Simulation summary

compound & case & theory & remark & Cl 2p3/2 BE shift (reference: Cl attached to S in SOCl$_2$ vapor) [eV] \\
\hline
Si$_{0.5}$Ge$_{0.5}$(100)-2×1 with 1 ML of H (one on every dimer atom) & Cl atom (bonded to Ge of the surface) of reacted SOCl2 (split into ClOS (on Si) and Cl (on Ge)), coverage = 0.82/nm2 & PBEsol ΔSCF on r²SCAN+rVV10 geometries & not checked against measurements; one random arrangement of the alloy; other products may be lower & -3.10 \\